DFT results

With r2SCAN with HSE06 band edges, we obtain for substitutional sodium on the potassium site in HfK2H6 in P-62m (in equilibrium with the host's decomposition products) an E_f(q = +1, E_F = E_VBM) of -0.80 eV.
With r2SCAN with HSE06 band edges, we obtain for substitutional oxygen on the fluorine site in TiZnF6 in R-3 (under the most favorable growth conditions for the defect) an E_f(q = +2, E_F = E_VBM) of -0.95 eV.
Calculations on O on F's site in CsSbF4 in Pbam (site 4h at 0.16 0.1 0.5, in the growth that favours it most) with r2SCAN with HSE06 band edges yield an E_f(q = 0, E_F = E_VBM) of 1.30 eV.
Calculations on substitutional aluminum on the titanium site in TiPdO4 in I4_1md (in equilibrium with the host's decomposition products) with r2SCAN with HSE06 band edges (remark: further charges may be stable) yield an E_f(q = 0, E_F = E_VBM) of 1.41 eV and an E_f(q = -1, E_F = E_VBM) of 1.52 eV.
Calculations on substitutional boron on the oxygen site in bixbyite In2O3 (under the most favorable growth conditions for the defect) with r2SCAN with HSE06 band edges (remark: further charges may be stable) yield an E_f(q = +2, E_F = E_VBM) of -2.58 eV, an E_f(q = +1, E_F = E_VBM) of -0.08 eV and an E_f(q = 0, E_F = E_VBM) of 2.49 eV.
With r2SCAN with HSE06 band edges, we obtain for a native tungsten interstitial in Tb3WO9B in P6_3 (under the most favorable growth conditions for the defect) (remark: further charges may be stable) an E_f(q = +6, E_F = E_VBM) of -12.24 eV, an E_f(q = +5, E_F = E_VBM) of -10.44 eV, an E_f(q = +4, E_F = E_VBM) of -8.52 eV, an E_f(q = +3, E_F = E_VBM) of -5.51 eV, an E_f(q = +2, E_F = E_VBM) of -2.07 eV and an E_f(q = +1, E_F = E_VBM) of 1.97 eV.
Calculations on a native nitrogen interstitial in BaSiN2 in Cmce (under the most favorable growth conditions for the defect) with r2SCAN with HSE06 band edges yield an E_f(q = +1, E_F = E_VBM) of 2.67 eV.
With r2SCAN+rVV10 with HSE06 band edges, we obtain for S on O's site in SrSeO3 in P21/c (site 4e at 0.35 -0.06 0.77, in the growth that favours it most) (remark: further charges may be stable) an E_f(q = +3, E_F = E_VBM) of 1.64 eV.
Calculations on a native chlorine interstitial in Re3Ba5O15Cl in P6_3cm (under the most favorable growth conditions for the defect) with r2SCAN with HSE06 band edges yield an E_f(q = +1, E_F = E_VBM) of 0.99 eV.
With r2SCAN+rVV10 with HSE06 band edges, we obtain for substitutional silicon on the aluminum site in CH10AlFN2O6P2 in Cmcm (in equilibrium with the host's decomposition products) an E_f(q = 0, E_F = E_VBM) of 3.20 eV.
Calculations on a niobium-site vacancy in NbSr2N3 in C2/c (under the most favorable growth conditions for the defect) with r2SCAN with HSE06 band edges (remark: further charges may be stable) yield an E_f(q = -3, E_F = E_VBM) of 11.33 eV.
With r2SCAN with HSE06 band edges, we obtain for substitutional molybdenum on the vanadium site in VYO4 in Cmcm (under the most favorable growth conditions for the defect) (remark: further charges may be stable) an E_f(q = +1, E_F = E_VBM) of -2.92 eV and an E_f(q = -1, E_F = E_VBM) of 6.13 eV.
With r2SCAN with HSE06 band edges, we obtain for Cl on O's site in Bi2W2O9 in Pbcn (site 8d at 0.09 0.47 0.99, in the growth that favours it most) an E_f(q = +1, E_F = E_VBM) of -0.68 eV.
Calculations on substitutional titanium on the niobium site in monoclinic NbAlO4 (under the most favorable growth conditions for the defect) with r2SCAN with HSE06 band edges (remark: further charges may be stable) yield an E_f(q = 0, E_F = E_VBM) of 1.54 eV and an E_f(q = -1, E_F = E_VBM) of 2.98 eV.
Calculations on substitutional neodymium on the barium site in BaMg3C4O12 in R32 (under the most favorable growth conditions for the defect) with r2SCAN with HSE06 band edges (remark: further charges may be stable) yield an E_f(q = +1, E_F = E_VBM) of -3.20 eV, an E_f(q = 0, E_F = E_VBM) of 1.97 eV, an E_f(q = -1, E_F = E_VBM) of 6.98 eV, an E_f(q = -2, E_F = E_VBM) of 12.87 eV and an E_f(q = -3, E_F = E_VBM) of 19.13 eV.
With r2SCAN with HSE06 band edges, we obtain for substitutional chlorine on the fluorine site in Au2ZnF8 in P2_1/c (4e position (0.44, 0.7, 0.28), grown under conditions most conducive to this defect) an E_f(q = +1, E_F = E_VBM) of 0.02 eV.
With r2SCAN+rVV10 with HSE06 band edges, we obtain for Cl on O's site in BaSn2O2(OH)2 in P21/m (site 2e at 0.53 0.25 0.36, in equilibrium with the phases into which the crystal would decompose) an E_f(q = +1, E_F = E_VBM) of 0.11 eV.
Calculations on a platinum-on-zinc antisite defect in PtZnSr3O6 in R-3c (under the most favorable growth conditions for the defect) with r2SCAN with HSE06 band edges yield an E_f(q = +1, E_F = E_VBM) of -0.56 eV and an E_f(q = 0, E_F = E_VBM) of 0.32 eV.
With r2SCAN with HSE06 band edges, we obtain for Hf on Nb's site in R-Nb2O5 in C2/m (in the growth that favours it most) an E_f(q = +3, E_F = E_VBM) of -0.81 eV, an E_f(q = +2, E_F = E_VBM) of -1.16 eV, an E_f(q = 0, E_F = E_VBM) of 2.12 eV and an E_f(q = -1, E_F = E_VBM) of 3.17 eV.
With r2SCAN with HSE06 band edges, we obtain for substitutional chromium on the hafnium site in Ti3HfO8 in P-1 (under the most favorable growth conditions for the defect) an E_f(q = +2, E_F = E_VBM) of -1.56 eV, an E_f(q = +1, E_F = E_VBM) of -0.51 eV, an E_f(q = 0, E_F = E_VBM) of 0.82 eV and an E_f(q = -1, E_F = E_VBM) of 2.78 eV.
Calculations on substitutional oxygen on the nitrogen site in Mo2Sr5N7 in P-1 (Wyckoff position 2i (0.47, 0.35, 0.42), at the chemical potential limit that most favours the defect) with r2SCAN with HSE06 band edges (remark: further charges may be stable) yield an E_f(q = +1, E_F = E_VBM) of -0.35 eV.
With r2SCAN with HSE06 band edges, we obtain for substitutional silicon on the vanadium site in VBa2N3 in Cmce (under the most favorable growth conditions for the defect) an E_f(q = 0, E_F = E_VBM) of 1.00 eV.
Calculations on substitutional lanthanum on the barium site in NiBaO2 in Cmcm (under the most favorable growth conditions for the defect) with r2SCAN with HSE06 band edges (remark: further charges may be stable) yield an E_f(q = +1, E_F = E_VBM) of -0.32 eV.
Calculations on a native oxygen interstitial in cuspidine-type Ga2Pr4O9 (under the most favorable growth conditions for the defect) with r2SCAN with HSE06 band edges yield an E_f(q = +2, E_F = E_VBM) of -0.20 eV and an E_f(q = +1, E_F = E_VBM) of 0.54 eV.